V3Ta2TiC3 (P3m1, No. 156)
functional: HSE
mean density of states in a window of roughly ±0.4 eV centred on E_F: 0.374 states/eV per atom